monoclinic N₆PTaZn₄ (space group Cm, monoclinic), cell parameters taken from Zn₄AsPN₆ / DFT (PBEsol) / lowest Γ-point phonon frequency excluding acoustic modes (imaginary reported as negative) 105.2 cm-1
BaMnGa2Ge (space group P4/mmm), +2.4% biaxial strain in the (100) plane / DFT (LDA) / mean density of states in a window of roughly ±0.2 eV centred on E_F 0.465 states/eV per atom
orthorhombic potassium telluride (K₂Te) (space group Cmcm, orthorhombic) / DFT (r2SCAN) / lowest Γ-point phonon frequency excluding acoustic modes (imaginary reported as negative) -62.89 cm-1
tetragonal CuTa₂W₂ (space group I4/mmm, tetragonal) / DFT (PBEsol) / mean density of states in a window of roughly ±0.2 eV centred on E_F 0.619 states/eV per atom / shear modulus (VRH average) 86.41 GPa / E_VRH 232.0 GPa / C11 349.4 GPa / C12 212.7 GPa / C13 196.1 GPa